Formula & Space group & Method & Result \\
\hline
CoNiCu3Al5 & P4mm, tetragonal & PET-OMat-S (machine-learned potential) & polycrystalline shear modulus in the Voigt-Reuss-Hill approximation 51.71 GPa; polycrystalline Young's modulus (Hill) 137.5 GPa; stiffness matrix element C11 162.7 GPa; stiffness matrix element C12 124.2 GPa; stiffness matrix element C13 119.8 GPa; stiffness matrix element C33 157.4 GPa \\
CaGaBSnO6 & R3, rhombohedral & SevenNet-0 (machine-learned potential) & polycrystalline shear modulus in the Voigt-Reuss-Hill approximation 41.46 GPa; polycrystalline Young's modulus (Hill) 108.8 GPa; ω_max(Γ) of the simulation cell 1070 cm^-1; ν_VRH 0.312; longitudinal wave velocity of the polycrystalline aggregate 5.838 km/s; aggregate shear-wave velocity VS 3.054 km/s \\
BaIrAlO6 & P312, trigonal & PBEsol & polycrystalline shear modulus in the Voigt-Reuss-Hill approximation 36.62 GPa; polycrystalline Young's modulus (Hill) 97.42 GPa; stiffness matrix element C11 189.2 GPa; stiffness matrix element C12 91.70 GPa; stiffness matrix element C13 57.64 GPa; stiffness matrix element C33 112.7 GPa \\
SrInAlTe4 & P4/nbm, tetragonal & PET-MAD-S 1.6+D3(BJ) (machine-learned potential) & polycrystalline shear modulus in the Voigt-Reuss-Hill approximation 15.94 GPa; polycrystalline Young's modulus (Hill) 39.92 GPa; stiffness matrix element C11 42.32 GPa; stiffness matrix element C12 19.73 GPa; stiffness matrix element C13 14.37 GPa; stiffness matrix element C33 61.55 GPa \\